- SiCl₄ on mono-H-terminated Ge(100)-(2×1), both dimer atoms carrying one H each, molecular adsorption, coverage 0.78 nm⁻²: r2SCAN+rVV10 (remark: not checked against measurements) adsorption energy E_ads (negative = exothermic) -0.34 eV
- amorphous Ga-Zn oxide (Ga:Zn = 5:1), O atom (bonded to 2 Ga and 1 Zn; 3.70 Å from the defect) at an O vacancy (charge 0; the missing O was bonded to 2 Ga and 2 Zn; nearest metals Ga at 1.5 Å, Ga at 1.7 Å, Zn at 2.5 Å, Zn at 2.6 Å and Ga at 3.3 Å): HSE06 on r2SCAN geometries (remark: such values missed their lab check; a learned potential made the glass) ¹⁷O quadrupolar coupling constant C_Q 4.48 MHz
- CF₃COOH adsorbate on a bare m-WO₃(001) slab, molecular adsorption, coverage 0.92 nm⁻²: r2SCAN+rVV10 (remark: not checked against measurements) adsorption energy E_ads (negative = exothermic) -1.30 eV
- α-cristobalite SiO₂(101) surface with a single-silanol density of 4.9 nm⁻², reaction O-TaCl4* + SiH4 → O-TaHCl3* + SiH3Cl (ligand swap with a co-reactant; following O-H* + TaCl5 → O-TaCl4* + HCl; the grafted Ta is bonded to one O and one OH of the surface), 1.63 nm² surface cell: transition-state theory on ωB97M-V//r2SCAN+rVV10 (remark: not checked against measurements) log k (base 10, s⁻¹) referenced to the adsorbed state, T = 300 °C 2.0, log k (base 10, s⁻¹) referenced to the adsorbed state, T = 400 °C 3.5